Simulation summary

Task: estimate the r²SCAN+rVV10 result for β-Si₃N₄(0001) with 6.0 NH₂ and 6.0 NH per nm², after replacing 2.0 NH₂ per nm² by Cl (1.50 nm² surface cell).
Answer: shift of the vacuum level from the unmodified surface (against the potential deep in the slab) 0.83 eV

Task: estimate the CCSD(T)//ωB97X-D3(BJ) result for gaseous TiHF2 (name: difluorohydridotitanium) (remark: not checked against measurements).
Answer: vertical ionization energy 9.36 eV, adiabatic ionization energy 8.96 eV, vertical electron affinity 0.85 eV, adiabatic electron affinity 1.07 eV and anion vertical detachment energy 1.44 eV

Q: What does rev-vdW-DF2 give for solid Ti(C7H7)(C5H4Me) (C7H7 has SMILES C1=CC=C[CH-]C=C1) (P21/c molecular solid, 4 f.u. in each primitive cell, hypothetical packing borrowed from the analogous zirconium compound)?
A: The mean Ti-C bond length is 2.259 Å, the shortest intermolecular C-H contact is 2.58 Å, the shortest intermolecular H-H contact is 2.12 Å and the shortest intermolecular C-C contact is 3.50 Å.

Q: What does transition-state theory with Eckart tunneling on CCSD(T)//ωB97X-D3(BJ) give for the oxidative addition reaction RhCl(CO)₂ + H₂O → RhH(OH)Cl(CO)₂ in the gas phase (remark: the same calculation in ωB97M-V missed its lab check on rates; may be far slower at low pressure; its basis overbinds saddles with such heavy atoms, so the barrier is probably too low)?
A: The log10 of the rate constant in cm³ molecule⁻¹ s⁻¹ (100 °C, high-pressure limit) is -23.4, the log10 of the rate constant in cm³ molecule⁻¹ s⁻¹ (200 °C, high-pressure limit) is -21.4, the log10 of the rate constant in cm³ molecule⁻¹ s⁻¹ (300 °C, high-pressure limit) is -20.0 and the log10 of the rate constant in cm³ molecule⁻¹ s⁻¹ (400 °C, high-pressure limit) is -19.0.